## gas-phase reaction InMe2(dmp) + HF → InMe2F + NMe2Pr, dmp: 3-dimethylaminopropyl
transition-state theory on ωB97M-V//PBE0-D3(BJ) results
remark: not checked against measurements; the barrier from the reactants' complex may be much higher
log10 of the pseudo-first-order rate constant in s⁻¹ at 100 Pa of co-reactant and 200 °C: 0.0
log10 of the pseudo-first-order rate constant in s⁻¹ at 100 Pa of co-reactant and 300 °C: 0.5
log10 of the pseudo-first-order rate constant in s⁻¹ at 100 Pa of co-reactant and 400 °C: 0.8

## gas-phase reaction Bi(NEtMe)3 + NH3 → Bi(NH2)(NEtMe)2 + HNEtMe
transition-state theory on ωB97M(2)//PBE0-D3(BJ) results
remark: not checked against measurements; the barrier from the reactants' complex may be much higher
log10 of the pseudo-first-order rate constant in s⁻¹ at 100 Pa of co-reactant and 200 °C: -4.9
log10 of the pseudo-first-order rate constant in s⁻¹ at 100 Pa of co-reactant and 300 °C: -3.6
log10 of the pseudo-first-order rate constant in s⁻¹ at 100 Pa of co-reactant and 400 °C: -2.7

## gas-phase reaction IrF6 + NH3 → IrF5(NH2) + HF
transition-state theory on PBE0-D3(BJ) results
remark: not checked against measurements; the barrier from the reactants' complex may be much higher
log10 of the pseudo-first-order rate constant in s⁻¹ at 100 Pa of co-reactant and 200 °C: -5.9
log10 of the pseudo-first-order rate constant in s⁻¹ at 100 Pa of co-reactant and 300 °C: -3.9
log10 of the pseudo-first-order rate constant in s⁻¹ at 100 Pa of co-reactant and 400 °C: -2.5

## the gas-phase reaction InCl3 + H2S → InCl2(SH) + HCl
transition-state theory on CCSD(T)//PBE0-D3(BJ) results
remark: not checked against measurements; the saddle lies below the separated products; the barrier from the reactants' complex may be much higher
log10 of the pseudo-first-order rate constant in s⁻¹ at 100 Pa of co-reactant and 200 °C: 2.1
log10 of the pseudo-first-order rate constant in s⁻¹ at 100 Pa of co-reactant and 300 °C: 2.2
log10 of the pseudo-first-order rate constant in s⁻¹ at 100 Pa of co-reactant and 400 °C: 2.3

## gas-phase reaction Ti(NMe2)4 + HF → TiF(NMe2)3 + HNMe2
transition-state theory on ωB97M-V//PBE0-D3(BJ) results
remark: not checked against measurements; the reactants first form a complex; the barrier from the reactants' complex may be much higher
log10 of the pseudo-first-order rate constant in s⁻¹ at 100 Pa of co-reactant and 200 °C: 6.5
log10 of the pseudo-first-order rate constant in s⁻¹ at 100 Pa of co-reactant and 300 °C: 5.8
log10 of the pseudo-first-order rate constant in s⁻¹ at 100 Pa of co-reactant and 400 °C: 5.3

## gas-phase reaction Ru(iPr-amd)3 + H2O → Ru(OH)(iPr-amd)2 + HiPr-amd, iPr-amd: N,N'-diisopropylacetamidinato
transition-state theory on PBE0-D3(BJ) results
remark: not checked against measurements; the saddle lies below the separated products; the barrier from the reactants' complex may be much higher
log10 of the pseudo-first-order rate constant in s⁻¹ at 100 Pa of co-reactant and 200 °C: -5.6
log10 of the pseudo-first-order rate constant in s⁻¹ at 100 Pa of co-reactant and 300 °C: -4.3
log10 of the pseudo-first-order rate constant in s⁻¹ at 100 Pa of co-reactant and 400 °C: -3.3

## the gas-phase reaction GaEt3 + H2O → GaEt2(OH) + C2H6
transition-state theory on ωB97M(2)//PBE0-D3(BJ) results
remark: not checked against measurements; the barrier from the reactants' complex may be much higher
log10 of the pseudo-first-order rate constant in s⁻¹ at 100 Pa of co-reactant and 200 °C: -2.9
log10 of the pseudo-first-order rate constant in s⁻¹ at 100 Pa of co-reactant and 300 °C: -1.9
log10 of the pseudo-first-order rate constant in s⁻¹ at 100 Pa of co-reactant and 400 °C: -1.2

## the gas-phase reaction Al(iPr)3 + HF → Al(iPr)2F + C3H8
transition-state theory on r2SCAN-D4//PBE0-D3(BJ) results
remark: not checked against measurements; the reactants first form a complex; the barrier from the reactants' complex may be much higher
log10 of the pseudo-first-order rate constant in s⁻¹ at 100 Pa of co-reactant and 200 °C: 6.3
log10 of the pseudo-first-order rate constant in s⁻¹ at 100 Pa of co-reactant and 300 °C: 5.6
log10 of the pseudo-first-order rate constant in s⁻¹ at 100 Pa of co-reactant and 400 °C: 5.1

## gas-phase reaction Zr(NMe2)4 + H2S → Zr(NMe2)3(SH) + HNMe2
transition-state theory on CCSD(T)//PBE0-D3(BJ) results
remark: not checked against measurements; the reactants first form a complex; the barrier from the reactants' complex may be much higher
log10 of the pseudo-first-order rate constant in s⁻¹ at 100 Pa of co-reactant and 200 °C: 2.3
log10 of the pseudo-first-order rate constant in s⁻¹ at 100 Pa of co-reactant and 300 °C: 2.3
log10 of the pseudo-first-order rate constant in s⁻¹ at 100 Pa of co-reactant and 400 °C: 2.3

## the gas-phase reaction Ni(acac)2 + H2 → NiH(acac) + Hacac, acac: acetylacetonato
transition-state theory on PBE0-D3(BJ) results
remark: not checked against measurements; the saddle lies below the separated products; a ground state's spin is unsure; the products need a change of spin; oxidative addition wasn't searched
log10 of the pseudo-first-order rate constant in s⁻¹ at 100 Pa of co-reactant and 200 °C: -8.1
log10 of the pseudo-first-order rate constant in s⁻¹ at 100 Pa of co-reactant and 300 °C: -5.9
log10 of the pseudo-first-order rate constant in s⁻¹ at 100 Pa of co-reactant and 400 °C: -4.3

## gas-phase reaction Co(acac)(C2H4)2 + H2 → CoH(C2H4)2 + Hacac, acac: acetylacetonato
transition-state theory on ωB97M(2)//PBE0-D3(BJ) results
remark: not checked against measurements; the saddle lies below the separated products; a ground state's spin is unsure; oxidative addition wasn't searched
log10 of the pseudo-first-order rate constant in s⁻¹ at 100 Pa of co-reactant and 200 °C: -8.4
log10 of the pseudo-first-order rate constant in s⁻¹ at 100 Pa of co-reactant and 300 °C: -6.2
log10 of the pseudo-first-order rate constant in s⁻¹ at 100 Pa of co-reactant and 400 °C: -4.7

## the gas-phase reaction CoBr2 + H2 → CoHBr + HBr
transition-state theory on r2SCAN-D4//PBE0-D3(BJ) results
remark: not checked against measurements; the saddle lies below the separated products; oxidative addition wasn't searched
log10 of the pseudo-first-order rate constant in s⁻¹ at 100 Pa of co-reactant and 200 °C: -10.6
log10 of the pseudo-first-order rate constant in s⁻¹ at 100 Pa of co-reactant and 300 °C: -7.2
log10 of the pseudo-first-order rate constant in s⁻¹ at 100 Pa of co-reactant and 400 °C: -5.0

## the gas-phase reaction RhCp(C2H4)2 + NH3 → Rh(NH2)(C2H4)2 + CpH
transition-state theory on ωB97M(2)//PBE0-D3(BJ) results
remark: not checked against measurements; the saddle lies below the separated products; the barrier from the reactants' complex may be much higher
log10 of the pseudo-first-order rate constant in s⁻¹ at 100 Pa of co-reactant and 200 °C: -18.1
log10 of the pseudo-first-order rate constant in s⁻¹ at 100 Pa of co-reactant and 300 °C: -14.6
log10 of the pseudo-first-order rate constant in s⁻¹ at 100 Pa of co-reactant and 400 °C: -12.1

## gas-phase reaction SbI3 + H2O → SbI2(OH) + HI
transition-state theory on ωB97M-V//PBE0-D3(BJ) results
remark: not checked against measurements; the barrier from the reactants' complex may be much higher
log10 of the pseudo-first-order rate constant in s⁻¹ at 100 Pa of co-reactant and 200 °C: -4.4
log10 of the pseudo-first-order rate constant in s⁻¹ at 100 Pa of co-reactant and 300 °C: -3.1
log10 of the pseudo-first-order rate constant in s⁻¹ at 100 Pa of co-reactant and 400 °C: -2.2

## gas-phase reaction TeCl2 + H2O → TeCl(OH) + HCl
transition-state theory on r2SCAN-D4//PBE0-D3(BJ) results
remark: not checked against measurements; the saddle lies below the separated products; the barrier from the reactants' complex may be much higher
log10 of the pseudo-first-order rate constant in s⁻¹ at 100 Pa of co-reactant and 200 °C: -1.4
log10 of the pseudo-first-order rate constant in s⁻¹ at 100 Pa of co-reactant and 300 °C: -0.7
log10 of the pseudo-first-order rate constant in s⁻¹ at 100 Pa of co-reactant and 400 °C: -0.2

## gas-phase reaction SnF4 + H2S → SnF3(SH) + HF
transition-state theory on ωB97M-V//PBE0-D3(BJ) results
remark: not checked against measurements; the barrier from the reactants' complex may be much higher
log10 of the pseudo-first-order rate constant in s⁻¹ at 100 Pa of co-reactant and 200 °C: 1.5
log10 of the pseudo-first-order rate constant in s⁻¹ at 100 Pa of co-reactant and 300 °C: 1.7
log10 of the pseudo-first-order rate constant in s⁻¹ at 100 Pa of co-reactant and 400 °C: 1.9

## gas-phase reaction Ru(EtCp)2 + HF → Ru(EtCp)F + EtCpH
transition-state theory on PBE0-D3(BJ) results
remark: not checked against measurements; the saddle lies below the separated products; the barrier from the reactants' complex may be much higher
log10 of the pseudo-first-order rate constant in s⁻¹ at 100 Pa of co-reactant and 200 °C: -16.9
log10 of the pseudo-first-order rate constant in s⁻¹ at 100 Pa of co-reactant and 300 °C: -12.1
log10 of the pseudo-first-order rate constant in s⁻¹ at 100 Pa of co-reactant and 400 °C: -9.4

## gas-phase reaction Ru(EtCp)Et(CO)2 + NH3 → RuEt(NH2)(CO)2 + EtCpH
transition-state theory on CCSD(T)//PBE0-D3(BJ) results
remark: not checked against measurements; the saddle lies below the separated products; the barrier from the reactants' complex may be much higher
log10 of the pseudo-first-order rate constant in s⁻¹ at 100 Pa of co-reactant and 200 °C: -16.0
log10 of the pseudo-first-order rate constant in s⁻¹ at 100 Pa of co-reactant and 300 °C: -12.9
log10 of the pseudo-first-order rate constant in s⁻¹ at 100 Pa of co-reactant and 400 °C: -10.7

## gas-phase reaction In(acac)3 + HF → InF(acac)2 + Hacac, acac: acetylacetonato
transition-state theory on ωB97M-V//PBE0-D3(BJ) results
remark: not checked against measurements; the saddle lies below the separated products; the barrier from the reactants' complex may be much higher
log10 of the pseudo-first-order rate constant in s⁻¹ at 100 Pa of co-reactant and 200 °C: 1.2
log10 of the pseudo-first-order rate constant in s⁻¹ at 100 Pa of co-reactant and 300 °C: 1.4
log10 of the pseudo-first-order rate constant in s⁻¹ at 100 Pa of co-reactant and 400 °C: 1.5

## gas-phase reaction Co(acac)3 + HF → CoF(acac)2 + Hacac, acac: acetylacetonato
transition-state theory on ωB97M(2)//PBE0-D3(BJ) results
remark: not checked against measurements; the saddle lies below the separated products; the functionals disagree widely; far from the other functionals; a ground state's spin is unsure; the products need a change of spin; the barrier from the reactants' complex may be much higher
log10 of the pseudo-first-order rate constant in s⁻¹ at 100 Pa of co-reactant and 200 °C: -9.2
log10 of the pseudo-first-order rate constant in s⁻¹ at 100 Pa of co-reactant and 300 °C: -6.9
log10 of the pseudo-first-order rate constant in s⁻¹ at 100 Pa of co-reactant and 400 °C: -5.3

## gas-phase reaction Si2H6 + H2O → SiH2(SiH3)(OH) + H2
transition-state theory on PBE0-D3(BJ) results
remark: not checked against measurements; the barrier from the reactants' complex may be much higher
log10 of the pseudo-first-order rate constant in s⁻¹ at 100 Pa of co-reactant and 200 °C: -12.4
log10 of the pseudo-first-order rate constant in s⁻¹ at 100 Pa of co-reactant and 300 °C: -9.6
log10 of the pseudo-first-order rate constant in s⁻¹ at 100 Pa of co-reactant and 400 °C: -7.7

## the gas-phase reaction GeH4 + NH3 → GeH3(NH2) + H2
transition-state theory on ωB97M-V//PBE0-D3(BJ) results
remark: not checked against measurements; the barrier from the reactants' complex may be much higher
log10 of the pseudo-first-order rate constant in s⁻¹ at 100 Pa of co-reactant and 200 °C: -20.0
log10 of the pseudo-first-order rate constant in s⁻¹ at 100 Pa of co-reactant and 300 °C: -15.8
log10 of the pseudo-first-order rate constant in s⁻¹ at 100 Pa of co-reactant and 400 °C: -12.9

## the gas-phase reaction Se(NEt2)2 + H2O → Se(NEt2)(OH) + HNEt2
transition-state theory on ωB97M(2)//PBE0-D3(BJ) results
remark: not checked against measurements; the barrier from the reactants' complex may be much higher
log10 of the pseudo-first-order rate constant in s⁻¹ at 100 Pa of co-reactant and 200 °C: -11.8
log10 of the pseudo-first-order rate constant in s⁻¹ at 100 Pa of co-reactant and 300 °C: -9.4
log10 of the pseudo-first-order rate constant in s⁻¹ at 100 Pa of co-reactant and 400 °C: -7.6

## gas-phase reaction BiPh3 + NH3 → BiPh2(NH2) + C6H6
transition-state theory on r2SCAN-D4//PBE0-D3(BJ) results
remark: not checked against measurements; the barrier from the reactants' complex may be much higher
log10 of the pseudo-first-order rate constant in s⁻¹ at 100 Pa of co-reactant and 200 °C: -13.1
log10 of the pseudo-first-order rate constant in s⁻¹ at 100 Pa of co-reactant and 300 °C: -10.4
log10 of the pseudo-first-order rate constant in s⁻¹ at 100 Pa of co-reactant and 400 °C: -8.4

## gas-phase reaction SiHMe3 + NH3 → SiMe3(NH2) + H2
transition-state theory on ωB97M(2)//PBE0-D3(BJ) results
remark: not checked against measurements; the barrier from the reactants' complex may be much higher
log10 of the pseudo-first-order rate constant in s⁻¹ at 100 Pa of co-reactant and 200 °C: -17.5
log10 of the pseudo-first-order rate constant in s⁻¹ at 100 Pa of co-reactant and 300 °C: -14.0
log10 of the pseudo-first-order rate constant in s⁻¹ at 100 Pa of co-reactant and 400 °C: -11.4

## the gas-phase reaction Ru(allyl)2(cod) + H2 → Ru(allyl)H(cod) + propene, cod: 1,5-cyclooctadiene
transition-state theory on ωB97M(2)//PBE0-D3(BJ) results
remark: not checked against measurements; oxidative addition wasn't searched
log10 of the pseudo-first-order rate constant in s⁻¹ at 100 Pa of co-reactant and 200 °C: -9.3
log10 of the pseudo-first-order rate constant in s⁻¹ at 100 Pa of co-reactant and 300 °C: -6.9
log10 of the pseudo-first-order rate constant in s⁻¹ at 100 Pa of co-reactant and 400 °C: -5.2

## the gas-phase reaction AsH2(tBu) + HF → AsH2F + isobutane
transition-state theory on r2SCAN-D4//PBE0-D3(BJ) results
remark: not checked against measurements; the barrier from the reactants' complex may be much higher
log10 of the pseudo-first-order rate constant in s⁻¹ at 100 Pa of co-reactant and 200 °C: -19.6
log10 of the pseudo-first-order rate constant in s⁻¹ at 100 Pa of co-reactant and 300 °C: -15.6
log10 of the pseudo-first-order rate constant in s⁻¹ at 100 Pa of co-reactant and 400 °C: -12.9

## gas-phase reaction RhF3 + SiH4 → RhHF2 + SiH3F
transition-state theory on CCSD(T)//ωB97M-V results
remark: not checked against measurements; the program warned about an electronic state; a large T1 diagnostic; the reactants first form a complex; oxidative addition wasn't searched; at the collision or kT/h limit
log10 of the pseudo-first-order rate constant in s⁻¹ at 100 Pa of co-reactant and 400 °C: 6.8

## gas-phase reaction Ru(MeCp)(dmpd) + H2 → Ru(dmpd)H + MeCpH, dmpd: 2,4-dimethylpentadienyl
transition-state theory on PBE0-D3(BJ) results
remark: not checked against measurements; the saddle lies below the separated products; oxidative addition wasn't searched
log10 of the pseudo-first-order rate constant in s⁻¹ at 100 Pa of co-reactant and 200 °C: -20.9
log10 of the pseudo-first-order rate constant in s⁻¹ at 100 Pa of co-reactant and 300 °C: -15.4
log10 of the pseudo-first-order rate constant in s⁻¹ at 100 Pa of co-reactant and 400 °C: -11.6

## gas-phase reaction Al(NMe2)3 + H2O → Al(NMe2)2(OH) + HNMe2
transition-state theory on ωB97M(2)//PBE0-D3(BJ) results
remark: not checked against measurements; the reactants first form a complex; the barrier from the reactants' complex may be much higher
log10 of the pseudo-first-order rate constant in s⁻¹ at 100 Pa of co-reactant and 300 °C: 6.6
log10 of the pseudo-first-order rate constant in s⁻¹ at 100 Pa of co-reactant and 400 °C: 6.0

## gas-phase reaction AlMe2Cl + HF → AlMe2F + HCl
transition-state theory on ωB97M(2)//PBE0-D3(BJ) results
remark: not checked against measurements; the saddle lies below the separated products; the reactants first form a complex; the barrier from the reactants' complex may be much higher
log10 of the pseudo-first-order rate constant in s⁻¹ at 100 Pa of co-reactant and 200 °C: 6.0
log10 of the pseudo-first-order rate constant in s⁻¹ at 100 Pa of co-reactant and 300 °C: 5.4
log10 of the pseudo-first-order rate constant in s⁻¹ at 100 Pa of co-reactant and 400 °C: 5.0

## the gas-phase reaction PtMe2(cod) + H2O → PtMe(OH)(cod) + CH4, cod: 1,5-cyclooctadiene
transition-state theory on r2SCAN-D4//PBE0-D3(BJ) results
remark: not checked against measurements; the barrier from the reactants' complex may be much higher
log10 of the pseudo-first-order rate constant in s⁻¹ at 100 Pa of co-reactant and 200 °C: -10.4
log10 of the pseudo-first-order rate constant in s⁻¹ at 100 Pa of co-reactant and 300 °C: -8.2
log10 of the pseudo-first-order rate constant in s⁻¹ at 100 Pa of co-reactant and 400 °C: -6.6